## fluorinated wurtzite ZnO(10-10) with 11.9 F per nm², surface Zn atom (bonded to 2 O and 2 F, and to F of the adsorbate; 2.7 Å below the adsorbate-free surface's top heavy atom) beside reacted ClF3 (split into ClF2 (on O and Zn) and F (on Zn)), surface coverage 0.75 nm⁻²
r2SCAN on r2SCAN+rVV10 geometries results
remark: the surface is metastable, as it has a lower form; other products may be lower
Bader charge of Zn (ground state): 1.42 e
Bader charge of Zn (with the core hole, counting its charge): 2.02 e